First-principles data

| formula | symmetry | functional | remark | top zone-centre optical mode [1/cm] |
|---|---|---|---|---|
| rock-salt ZrN | Fm-3m | r2SCAN | without LO-TO splitting | 483 |
| ordered InTe$_{0.5}$S$_{0.5}$ | Fmmm, orthorhombic | SevenNet-l3i5 (machine-learned potential) | without LO-TO splitting | 293 |